DFT results

Ga1 In1 S1 Se1 [P6̄m2, no. 187], (0001) in-plane biaxial strain of +0.75% by PBE+D3(BJ) → wavenumber of the lowest-lying optical phonon at the Brillouin zone centre (negative if imaginary) 20.26 cm-1
C1 Hf2 N1 [Pm, no. 6], +2.4% [001]/[100] shear strain by CHGNet 0.3.0 (machine-learned potential) → strain energy Es 1.581 meV atom⁻¹, shearing stress (τ) 1.804 GPa
luzonite Ga3AlAs4 [P-43m], +2.4% biaxial strain in the (001) plane, other dimensions held by HSE06+D3(BJ)-ATM → calculated Eg^dir 1.175 eV [experimental value: Ga0.75Al0.25As (alloy, F-43m): band gap = 1.81 eV (film, 300 K, direct, reflectivity)]
Ba2 O6 Ti1 Zr1 [P4mm, no. 99], (110) in-plane biaxial strain of -3% by PBEsol → a-axis lattice constant 5.703 angstrom, c-axis length 4.043 angstrom, ρ 6.446 g/cm^3, mean nearest-neighbour (NN) spacing 2.108 angstrom, shortest bond length from Ti to its first coordination sphere 1.821 angstrom, maximum first-shell bond length around titanium 2.022 angstrom